Computed values

monoclinic indium gallium zinc oxide in P2/m, No. 10, Li_Zn–Al_Ga pair, cation-ordered structure, total magnetic moment 1 μB for q = 0 and 0 μB for q = -1 by DD-r2SCAN + one-dimensional multiphonon theory with HSE06 coupling (remark: the pair isn't bound at some charges; from an extrapolated curve; near or past the s-wave limit, so it only shows fast capture; such values missed their lab check badly, and real capture can be far faster) -> direct multiphonon capture cross-section at 300 K (hole capture at charge -1) 4.3e-13 cm²
gaseous TiCl2(NH2), name: amidodichlorotitanium by binary-encounter-Bethe (BEB) theory on G0W0 levels//ωB97X-D3(BJ) (remark: not checked against measurements) -> peak total electron-impact ionization cross section 13.3 Å², electron energy at the peak of the ionization cross section 72 eV
a-SiCN:H with 21 at.% H (modeled as Si46N32C26H28), reaction Si-N + HCl → Si-Cl + H-N of one molecule with one Si-N bond, one representative 1.73 Å bond, attacked Si coordinated by 2 N and 2 C, leaving N by 3 Si at 121° and 122° to that bond by r2SCAN+rVV10 (remark: the glass is a bond-switching model; this glass's gap and easiest reactions may be those of defects) -> zero-point correction to the energy of the molecule beside the bond before it reacts (relative to the free gas and the empty glass) 0.08 eV
alpha-quartz GeO2 in P3121, Gd on Ge's site, with the pure elements as reservoirs by r2SCAN with HSE06 band edges (remark: not converged with the cell's size; the guest's 4f shell is frozen; not checked against measurements) -> formation energy with Fermi level in mid gap -1.93 eV, most stable charge with Fermi level in mid gap -1 e
hydroxylated, reconstructed SrO-terminated (001) surface of tetragonal SrTiO3, with OH bridging two Sr and lattice OH, after adsorbing 5.0 HF per nm², removal of one surface atom as SrF2(g), 1.21 nm² supercell by r2SCAN+rVV10 (remark: not checked against measurements; a rebuilt layer, which a real surface needn't reach; an upper bound) -> removal energy (at the easiest site found, with any ligands taken from the surface) 4.83 eV
Ce-doped polar orthorhombic ZrO2 (Pca2₁) with Ce on 6.25% of cation sites, in-plane lattice fixed to the polar phase's (111) plane at +1% biaxial strain, most stable orientation of this phase, one Zr30Ce2O64 special quasirandom structure by PBEsol (remark: not checked against measurements) -> shortest edge of the pseudocubic cell 5.100 Å, middle edge of the pseudocubic cell 5.116 Å, longest edge of the pseudocubic cell 5.294 Å
dissociation of cyclic CH(SiH2)CHCHCHCH* into (Cp)* + SiH2* on Co/Si-terminated CoSi2(110) by r2SCAN+rVV10//rev-vdW-DF2 (remark: the same calculation in rev-vdW-DF2 missed its lab check) -> activation barrier from the adsorbed reactant 0.69 eV
diamond (carbon), C_i–S_C pair, energetically preferred configuration in each charge state by HSE06 -> transition level above the valence band top at a hydrostatic volume change of -1.5% (+2/+1) 0.488 eV, transition level above the valence band top at a hydrostatic volume change of +1.5% (+2/+1) 0.483 eV, transition level above the valence band top at -2% biaxial strain in the (001) plane in the most favourable orientation (+2/+1) 0.240 eV, transition level above the valence band top at +2% biaxial strain in the (001) plane in the most favourable orientation (+2/+1) 0.244 eV, transition level above the valence band top at -1% strain under uniaxial stress along [110] in the most favourable orientation (+2/+1) 0.382 eV, transition level above the valence band top at +1% strain under uniaxial stress along [110] in the most favourable orientation (+2/+1) 0.455 eV
hydroxylated α-Al2O3(0001) slab bearing 15.3 bridging OH per square nanometer of surface, band of the O-H stretch of hydrogen-bonded OH bonded to two Al (the lower in wavenumber of 2 such; one mode per cell) at the reacting site before the step O-SiMe3* + AlMe3 → O-AlMe2* + SiMe4 (earlier: SiMe3(NMe2) binds at O-H and loses NMe2 as HNMe2), 1.4 nm² surface cell by r2SCAN+rVV10 -> mean length of the stretching bonds 0.973 Å, Cartesian force constant between the bond's two atoms (along the bond) 44.0 eV/Å², hydrogen-bond length from H to O 2.09 Å
β-Si3N4(0001) with a mixed termination of 6.0 NH2 nm⁻² and 6.0 NH nm⁻², etch step (*N)2(*NH)GeF + HCl(g) → (*N)2GeClF···*NH2 (HCl adding across the Ge-N back bond (to *NH); Ge in place of the reacting Si atom), cell area 1.50 nm² by r2SCAN+rVV10 (remark: this method missed its lab check on barriers; a higher saddle may lie on the way; a proton is already shared or passed in the adsorbed state) -> activation barrier (from the adsorbed state) 1.29 eV
the gas-phase dissociation Ti(C5Me5)H3⁺ (rearranged) → Ti(C5Me5)H2 + H⁺ by ωB97M-V//ωB97X-D3(BJ) (remark: not checked against measurements) -> dissociation energy at 0 K 8.75 eV
P replacing one Ge atom near the interface of the GeO2/Ge(001) stack after H addition, 3.6 Å from interface 1 on the Ge side by HSE06 (remark: one site in one model; not checked against measurements) -> binding energy (positive if bound) relative to a free H atom (charge +1 before and after) 1.09 eV, binding energy (positive if bound) relative to a free H atom (charge 0 before and after) 1.93 eV, binding energy (positive if bound) relative to a free H atom (Fermi level at the VBM of Ge) 1.32 eV, binding energy (positive if bound) relative to a free H atom (Fermi level at mid-gap of Ge) 1.66 eV, binding energy (positive if bound) relative to a free H atom (Fermi level at the CBM of Ge) 1.74 eV
4H-SiC in P63mc, As on Si's site next to Mg on Si's site, 4H polytype, charge +1, spin 1, on the hexagonal site of Si and the quasi-cubic site of Si, about Cs symmetry, nucleus: Si with 4 C at 1.85 to 1.88 Å, 1.85 Å from the atom with the most spin, mean of 2 alike by r2SCAN on HSE06 geometries (remark: the isotropic part lacks core polarization) -> isotropic ²⁹Si hyperfine coupling a 13.1 MHz, axial ²⁹Si hyperfine coupling b (A∥ = a + 2b) -0.40 MHz
freestanding 2H-WSe2 (monolayer, 2% biaxial tensile strain) with one adsorbed Ti atom by dielectric-dependent range-separated hybrid r2SCAN -> most stable charge with Fermi level in mid gap 0.00 e, highest stable charge 2 e, lowest stable charge 0.00 e
MoBr on Br-precovered Mo(110) (6.2 Br/nm²), supercell area of 1.12 nm² by optB88-vdW//rev-vdW-DF2 (remark: the same calculation in rev-vdW-DF2 missed its lab check on clean surfaces; an adsorbed state may be short-lived) -> formation energy (against Mo(s), HBr(g) and H2(g)) -0.27 eV, change in adsorption energy from the clean surface (positive if weaker) 0.81 eV
wurtzite aluminium nitride in P63mc, No. 186, Re_Al, charge +2, spin 1, about C3v symmetry, nucleus: N with 1 Re at 1.91 Å and 3 Al at 1.95 to 1.97 Å, 1.91 Å from the atom with the most spin, mean of 3 alike by r2SCAN on HSE06 geometries (remark: in a test radical the isotropic part was over 25% off the all-electron value) -> isotropic ¹⁴N hyperfine coupling a 1.43 MHz, axial ¹⁴N hyperfine coupling b (A∥ = a + 2b) 1.75 MHz
cubic copper in Fm-3m, No. 225, cleavage fracture along a (100) sheet of H_i defects, 3.92 H atoms/nm² (1 per 4 primitive surface cells), charge-neutral supercell, cleaved between atomic layers 1.79 Å apart by RPBE on rescaled r2SCAN geometries (remark: not checked against measurements) -> relaxed work of separation (both faces together) 2.16 J/m²
Si substituting for W at the (103)[010] symmetric tilt grain boundary in C11b WSi2, one antisite atom per 1.00 nm² by PBEsol (remark: not checked against measurements) -> segregation energy from a substitutional site in bulk WSi2 (negative if bound) (most stable site) -1.36 eV
the gas-phase ion-pair formation e⁻ + MgCp(vinyl) → MgCp⁺ + C2H3⁻ + e⁻ by PBE0-D3(BJ)//ωB97X-D3(BJ) (remark: not checked against measurements) -> thermochemical threshold energy at 0 K 9.02 eV
β-Ga2O3 (010), clean surface, reaction GaCl3* + CH3CN(g) → GaCl3(CH3CN)* at a top Ga atom (originally bonded to 3 O), 1.37 nm² supercell by ωB97M-V//r2SCAN+rVV10 (remark: not checked against measurements; a state may be metastable; the surface is metastable, as it has a lower form) -> reaction energy of the ligand's uptake -0.23 eV
reaction CH3C* → CH3* + C* on Al-terminated D023-ZrAl3(110) by optB88-vdW//rev-vdW-DF2 (remark: not checked against measurements) -> reaction energy (each species adsorbed separately) 0.22 eV
InP:Ga (F-43m, [Ga] = 1.2×10²¹ cm⁻³, 6.25% of the In sublattice), non-SOC calculation, ordered array of charge-neutral dopants, undoped r2SCAN+rVV10 cell parameters by TASK on r2SCAN geometries (remark: not checked against measurements) -> shift of the valence band edge on doping (aligned at the host's cores) -0.016 eV, spectral weight kept by the valence band edge 99 %, share of the valence band edge on Ga 1.1 %, shift of the conduction band edge on doping (aligned at the host's cores) -0.064 eV, spectral weight kept by the conduction band edge 99 %, share of the conduction band edge on Ga 4.2 %
hexagonal molybdenum monocarbide in P-6m2, No. 187, Mn impurity, Δμi ≤ 0 and vacancy E_f ≥ 0 as the only bounds on the rich limits, no limits from other compounds by r²SCAN (remark: not checked against measurements) -> equilibrium activation energy of diffusion as an interstitial, from its most stable site (Mo-rich) 6.28 eV, equilibrium activation energy of diffusion as an interstitial, from its most stable site (C-rich) 6.71 eV
missing O atom near the interface of a HfO2 film on GaN(0001), HfO2/GaN interface #1 (Ga-polar, (0001)), 3.0 Å on the amorphous HfO2 side, bonded to 3 Hf, EF at the valence-band top of GaN, O2 molecules as reference by r²SCAN (remark: one site in one model; includes a wider rearrangement of the stack; the defect moves or rebonds away from this site; not checked against measurements) -> formation energy (charge +1) 2.72 eV
clean Al(111), C atom (bonded to 3 H and N; one of 2 alike) of intact adsorbed SiH3(NMe2), θ = 0.91 nm⁻² by RPBE ΔSCF on r2SCAN+rVV10 geometries (remark: its lab check passed, but had no case like this; the hole is probably overscreened in this small cell) -> core-level C 1s binding energy (from the Fermi level, calibrated to one measured line) 286.44 eV
the gas-phase dissociative electron attachment e⁻ + Ni(OH)(iPr-amd) → Ni(iPr-amd) + OH⁻, iPr-amd: N,N'-diisopropylacetamidinato by ωB97M-V//ωB97X-D3(BJ) (remark: not checked against measurements) -> thermochemical threshold energy at 0 K 2.17 eV
cyclo[CCHCH2CHCHCHCHCH]* → cyclo[CCCH2CHCHCHCHCH]* + H* on Rh(100) by r2SCAN+rVV10//rev-vdW-DF2 (remark: the same calculation in rev-vdW-DF2 missed its lab check) -> activation barrier from the adsorbed reactant 0.47 eV
non-crystalline In–Ga–Zn oxide with [In]:[Ga]:[Zn] = 2:1:2, Ga atom (neighbours O at 1.83, 1.94 and 1.95 Å; H at 1.55 Å; nearest metal Ga at 3.09 Å; 1.55 Å from the defect) at interstitial H (charge -1; as H on metal; nearest metals Ga at 1.6 Å, Ga at 1.9 Å, Zn at 3.1 Å, In at 3.1 Å and Ga at 3.4 Å) by LAK on r2SCAN geometries (remark: such values missed their lab check; a learned potential made the glass; usually not the lowest form at this charge; includes a lasting rearrangement of the glass) -> quadrupole coupling C_Q of ⁷¹Ga 23.0 MHz, field-gradient asymmetry η 0.89
hydroxylated monoclinic HfO2(-111), with 2.3 terminal OH and 2.3 bridging OH per nm², Cl atom (in CH3Cl2Si; bonded to Si; accepting an H bond from O) of reacted SiMeCl3 (split into CH3Cl2Si (on Hf and O) and Cl (on Hf)), coverage 0.76 per nm² by r2SCAN ΔSCF on r2SCAN+rVV10 geometries (remark: its lab check passed, but had no case like this; other products may be lower) -> core-level Cl 2p3/2 binding energy (from the vacuum level of the adsorbate-free surface, calibrated to one measured line) 205.18 eV
non-polar orthorhombic (Pbcn) HfO2 with Ce on 12.5% of the cation sites, clamped to the polar phase's (001) plane at -2% biaxial strain, in its own lowest orientation, one quasi-random Hf28Ce4O64 cell by r²SCAN (remark: not checked against measurements) -> calculated band gap (counting any defect levels) 2.4 eV
B1 CaO with 1 substitutional Zn on the Ca sublattice per 16-formula-unit supercell, stress-free, space group Im-3m, pseudocubic axes a ≤ b ≤ c, single domain at 0 K and fixed strain by LDA (remark: not checked against measurements; functionals give different space groups) -> permittivity between fields of ±1 MV/cm (along c) 30.3, polarization induced by 1 MV/cm (along c) 2.60 μC/cm², energy density stored at 1 MV/cm (along c) 1.17 J/cm³
polar orthorhombic (Pca21) ZrO2 with La on 6.25% of the cation sites and compensating vacancies on 1.56% of the O sites, (111) film at 0% biaxial strain, one quasi-random Zr30La2O63 cell, uniform polarization reversal with the polar and spacer layers swapping roles by PBEsol (remark: not checked against measurements) -> switching barrier 33.5 meV per formula unit, energy of the reversed state relative to the start, with the dopants left in place 25.0 meV per formula unit, spontaneous polarization (half the charge switched along c) 45.8 μC/cm²